formula & space group & theory & result \\
\hline
In2 K3 Sb3 & #63 & r2SCAN+rVV10 & band centre from the valence band top (filled shells, Sb 5s) -8.88 eV; electrons per atom (filled shells, Sb 5p) 3.9; band centre from the valence band top (filled shells, Sb 5p) -2.02 eV \\
Cu1 La1 P2 Zn1 & #156 & r²SCAN & band centre from the valence band top (filled shells, Zn 3d) -7.74 eV; electrons per atom (filled shells, P 3p) 4.2; band centre from the valence band top (filled shells, P 3p) -3.24 eV \\
ThTe3 & P21/m & r2SCAN+rVV10 & band centre from the valence band top (filled shells, Te 5p) -1.92 eV \\
CsSmCdTe3 & Cmcm & r2SCAN+rVV10 & band centre from the valence band top (filled shells, Te 5s) -10.40 eV; electrons per atom (filled shells, Te 5p) 4.9; band centre from the valence band top (filled shells, Te 5p) -1.72 eV \\
As2 In2 Sr1 & #11 & r2SCAN+rVV10 & band centre from the valence band top (filled shells, As 4p) -2.70 eV \\
Ca5 Sn1 Te6 & #12 & r2SCAN+rVV10 & band centre from the valence band top (filled shells, Te 5p) -1.82 eV \\
Ag2 Nb1 S6 V2 & #2 & r²SCAN & band centre from the valence band top (filled shells, S 3p) -3.80 eV \\
RbLiUBr5 & C2/c & r2SCAN+U & band centre from the valence band top (filled shells, Br 4p) -3.25 eV \\
Pu1 Se6 Tl3 Y2 & #12 & r2SCAN+rVV10 & band centre from the valence band top (filled shells, Pu 5f) -0.60 eV; electrons per atom (filled shells, Se 4p) 4.6; band centre from the valence band top (filled shells, Se 4p) -2.52 eV \\
Ca1 Cu1 Se2 Te1 Y1 & #63 & r2SCAN+rVV10 & band centre from the valence band top (filled shells, Te 5p) -2.84 eV; electrons per atom (filled shells, Se 4p) 4.9; band centre from the valence band top (filled shells, Se 4p) -3.08 eV \\
Ca3LuSb3 & Cc & r2SCAN+rVV10 & band centre from the valence band top (filled shells, Sb 5p) -2.11 eV \\
Br6 Cs1 Hf1 Rb1 & #163 & r2SCAN+rVV10 & band centre from the valence band top (filled shells, Br 4p) -1.26 eV \\
Br6 In1 Pb1 Rb1 & #163 & r2SCAN+rVV10 & band centre from the valence band top (filled shells, In 5s) -5.67 eV; electrons per atom (filled shells, In 5p) 1.5; electrons per atom (filled shells, Br 4p) 5.4; band centre from the valence band top (filled shells, Br 4p) -1.39 eV \\
BaLaAuTeSe2 & Cmcm & r2SCAN+rVV10 & band centre from the valence band top (filled shells, Au 5d) -3.89 eV; electrons per atom (filled shells, Te 5s) 1.8; band centre from the valence band top (filled shells, Te 5s) -10.90 eV; electrons per atom (filled shells, Te 5p) 4.8; band centre from the valence band top (filled shells, Te 5p) -2.40 eV; electrons per atom (filled shells, Se 4p) 4.9 \\
Ag1 Br3 Li1 Tl1 & #11 & r2SCAN+rVV10 & band centre from the valence band top (filled shells, Br 4p) -1.91 eV \\
indium(II) telluride (InTe) & #12 & r2SCAN+rVV10 & band centre from the valence band top (filled shells, Te 5p) -2.45 eV \\
Cl6 K2 Sn1 Sr1 & #146 & r2SCAN+rVV10 & band centre from the valence band top (filled shells, Cl 3p) -2.23 eV \\
Ca3 Ge1 Te4 & #31 & r2SCAN+rVV10 & band centre from the valence band top (filled shells, Te 5p) -1.68 eV \\
In3 Pa1 Pb2 Te6 & #12 & r2SCAN+rVV10 & band centre from the valence band top (filled shells, Te 5p) -2.66 eV \\
Ag1 Br1 Cl3 Tl2 & #38 & r2SCAN+rVV10 & band centre from the valence band top (filled shells, Br 4p) -2.01 eV; electrons per atom (filled shells, Cl 3p) 5.4; band centre from the valence band top (filled shells, Cl 3p) -2.55 eV \\
Cl4 Rb1 Tl1 V1 & #107 & r2SCAN+U+rVV10 & band centre from the valence band top (filled shells, V 3d) -0.97 eV; electrons per atom (filled shells, Cl 3p) 5.6; band centre from the valence band top (filled shells, Cl 3p) -3.31 eV \\
LuCuSeS & P3m1 & r²SCAN & band centre from the valence band top (filled shells, Se 4p) -3.89 eV; electrons per atom (filled shells, S 3p) 4.8; band centre from the valence band top (filled shells, S 3p) -3.52 eV \\
Na4GaRh3S8 & R-3m & r²SCAN & band centre from the valence band top (filled shells, S 3p) -2.94 eV \\
Br6 Cd1 K1 Np1 & #163 & r2SCAN+U & band centre from the valence band top (filled shells, Np 5f) -0.33 eV; electrons per atom (filled shells, Br 4p) 5.5; band centre from the valence band top (filled shells, Br 4p) -2.37 eV \\
Cu1 In5 Se8 & #5 & r2SCAN+rVV10 & band centre from the valence band top (filled shells, Se 4p) -3.09 eV \\
Bi1 Cl6 Li1 Rb2 & #225 & r2SCAN+rVV10 & band centre from the valence band top (filled shells, Cl 3p) -1.73 eV \\
Ga1 Na1 Se4 Zn2 & #121 & r2SCAN+rVV10 & band centre from the valence band top (filled shells, Se 4p) -2.01 eV \\
K3 Li1 Pa3 Se8 & #166 & r2SCAN+rVV10 & band centre from the valence band top (filled shells, Se 4p) -2.98 eV \\
CaLuAuTe3 & P21/m & r2SCAN+rVV10 & band centre from the valence band top (filled shells, Te 5s) -11.42 eV; electrons per atom (filled shells, Te 5p) 4.8; band centre from the valence band top (filled shells, Te 5p) -2.84 eV \\
Au1 Ba1 La1 S2 Te1 & #63 & r2SCAN+rVV10 & band centre from the valence band top (filled shells, Au 5d) -4.07 eV; electrons per atom (filled shells, Te 5s) 1.8; band centre from the valence band top (filled shells, Te 5s) -10.96 eV; electrons per atom (filled shells, Te 5p) 4.8; band centre from the valence band top (filled shells, Te 5p) -2.42 eV; electrons per atom (filled shells, S 3p) 4.9 \\
Cs2 Ge1 S1 Te2 & #12 & r2SCAN+rVV10 & band centre from the valence band top (filled shells, Te 5s) -9.75 eV; electrons per atom (filled shells, Te 5p) 4.7; band centre from the valence band top (filled shells, Te 5p) -0.93 eV; electrons per atom (filled shells, S 3p) 4.7; band centre from the valence band top (filled shells, S 3p) -2.77 eV \\
K1 Sb2 Se6 Tl3 & #12 & r2SCAN+rVV10 & band centre from the valence band top (filled shells, Sb 5s) -8.66 eV; electrons per atom (filled shells, Sb 5p) 2.5; electrons per atom (filled shells, Se 4p) 4.5; band centre from the valence band top (filled shells, Se 4p) -2.66 eV \\